Simulation summary

## hydroxylated SnO2(110) surface of rutile carrying 4.7 terminal plus 4.7 bridging OH per nm², C atom (in CHO2; bonded to H and 2 O) of the adsorbed product of the step OH* + HCOOH → O2CH* + H2O, adsorbate coverage of 0.78 per nm²
r²SCAN on r²SCAN+rVV10 geometries results
remark: the product may have lower forms; less sure, as electrons probably drifted into a level that the hole pulls down
Bader atomic charge q(C) in the core-hole final state, hole charge counted: 0.55 e
gain in QTAIM electron population of the adsorbate due to the core hole (exaggerates the charge transfer): 0.25

## 4H-CSi [P6_3mc, No. 186], Rh(i), 4H polytype, charge 0, spin 1/2, about C1 symmetry, nucleus: C with 3 Si at 1.77 to 1.97 Å and 1 Rh at 1.96 Å, with the most spin
DD-PBE0 on HSE06 geometries results
isotropic ¹³C hyperfine coupling constant: 51.0 MHz
dipolar part of the ¹³C hyperfine interaction, (A∥ − A_iso)/2: 37.4 MHz
Voronoi atomic spin population ρ: 0.396 electrons

## hydroxylated m-HfO2(001) surface at a bridging OH coverage of 7.6 nm⁻², band of the bend of OH bonded to two Hf and Mo (mixed with the bend of OH bonded to two Hf; the higher in wavenumber of 2 such; one mode per cell) at the reacting site after the step O-H* + MoO2Cl2 → O-MoO2Cl* + HCl, supercell cross-section 1.1 nm²
DFT (PBEsol) results
remark: not checked against measurements; the product may have lower forms; rough, from few k-points
in-plane IR intensity per cell (x + y): 28 km/mol

## Si, Sb(Si)–Pt(Si) center, charge 0, spin 1/2, about Cs symmetry, nucleus: Pt with 3 Si at 2.30 to 2.33 Å and 1 Sb at 2.55 Å, part of the defect and with the most spin
HSE06 hybrid DFT results
remark: transition-metal guests' couplings missed their lab check; much of the isotropic part may be the PAW potential's error; the orbital term is left out, and may be large
smallest-magnitude principal value of the ¹⁹⁵Pt hyperfine tensor: 295 MHz
¹⁹⁵Pt hyperfine A-tensor eigenvalue of intermediate magnitude: -616 MHz
¹⁹⁵Pt hyperfine A-tensor eigenvalue of greatest magnitude: -617 MHz
core-polarization term of ¹⁹⁵Pt A_iso: -113 MHz

## α-cristobalite SiO2(101) at a hydroxyl coverage of 4.9 nm⁻² (one OH per silanol Si), reaction O-SiH2I* + H2O2 → O-SiHI(OH)* + H2O (oxidant's insertion; following O-H* + SiH2I2 → O-SiH2I* + HI; the grafted Si is bonded to one O of the surface), slab area 1.63 nm² per cell
RPBE//r²SCAN+rVV10 results
remark: not checked against measurements; a lower path may exist; other bonds change too
Ea (from the adsorbed state): 0.59 eV
ETS relative to the separated reactants: 0.40 eV
reverse barrier from the adsorbed products: 5.07 eV
overall kinetic barrier (largest E_later − E_earlier over all pairs of states, counting desorption): 1.42 eV

## AsGa, Se(As)–C(As) center, charge 0, Cs symmetry, local vibrational mode: the highest of 3, mainly a stretch of Ga-C
r2SCAN meta-GGA results
harmonic vibrational frequency shift on substituting ¹³C for the defect's ¹²C: -21.5 1/cm

## ordered Hf0.5Zr0.5O2 [Pc, No. 7], Vac(O)–Sr(Hf) center, polar orthorhombic phase, Hf and Zr in alternate (001) planes, charge +1, spin 1/2, on the O site with 2 Hf and 1 Zr at a mean 2.11 Å, about C1 symmetry, nucleus: Zr with 7 O at 2.06 to 2.29 Å, 2.09 Å from the atom with the most spin
HSE06 hybrid DFT results
remark: this charge is never the stable one; the isotropic part lacks core polarization
⁹¹Zr anisotropic hyperfine coupling constant b (A∥ = a + 2b): 0.52 MHz

## amorphous In-Zn oxide (In:Zn = 1:2), O atom (bonded to 2 In and 2 Zn at 1.98 to 2.23 Å), defect-free, quenched sample 6
HSE06 on r²SCAN geometries results
remark: such values missed their lab check; a learned potential made the glass
¹⁷O quadrupolar coupling constant C_Q: 4.63 MHz

## antiferrodistortive O3SrTi, Vac(Sr), total spin moment of 1 μB in the -1 charge state and 0 μB in the -2 charge state
HSE06 hybrid DFT results
remark: one charge is never the lowest (negative U); depends on the cell's size; may include a distortion of the host itself; such energies were too low in their lab check
vertical PL energy, conduction band electron captured by the defect at q = -1: 1.67 eV
optical ionization energy (vertical) for hole detrapping from charge -1: 1.68 eV

## In/Zr(0001) (single adatom)
DFT (PBEsol) results
closest Zr separation at the diffusion saddle point (lowest-barrier hop): 2.84 Å
perpendicular height at the transition state for the most favourable hop, referenced to the clean surface's highest atom: 2.26 Å
absolute Hirshfeld spin moment of the adatom at the saddle point of the easiest hop: 0.00 Bohr magnetons

## TiSi2O6 in non-crystalline form, one NH3 molecule, at one cell's bottleneck, in a ring of 3 Ti, 3 Si and 6 O atoms, centred 1.84 Å from the nearest atom of the undisturbed glass, closest contact H to O 2.00 Å, at the transition state
r²SCAN+rVV10 results
remark: a learned potential made the glass
highest harmonic vibrational wavenumber of the guest in the rigid glass: 3610 1/cm
ω_harm of the guest (2nd highest mode, fixed host): 3560 1/cm
rigid-host harmonic frequency ω of guest mode 3 (in descending order of frequency): 3460 1/cm
4th highest harmonic frequency of the guest (host atoms fixed): 1660 1/cm
5th highest harmonic frequency of the guest (host atoms fixed): 1610 1/cm
6th highest harmonic frequency of the guest (host atoms fixed): 1230 1/cm

## amorphous In-Ga-Zn oxide (In:Ga:Zn = 3:1:2), O atom (bonded to 1 In, 1 Ga and 1 Zn; 3.03 Å from the defect) at an O vacancy with one H 2.3 Å away (charge -1; as H on metal; the missing O was bonded to 3 In and 1 Ga; the metals nearest to the vacant site are Ga at 1.8 Å, In at 2.1 Å, In at 2.3 Å, In at 2.7 Å and Zn at 3.0 Å)
r2SCAN meta-GGA results
remark: not checked against measurements; a learned potential made the glass; the structure isn't a minimum in HSE06; it may ionize in a larger cell; metals trap two of the electrons, and in HSE06 such forms are almost never as stable as charge +1; without the cell's charged background, about 0.2 eV higher per unit of positive charge; with the core hole its sign may differ
O 1s BE shift (initial state only) vs. mean O BE of the defect-free film: -0.17 eV
change in the atom's initial-state O 1s binding energy on introducing the defect: -0.06 eV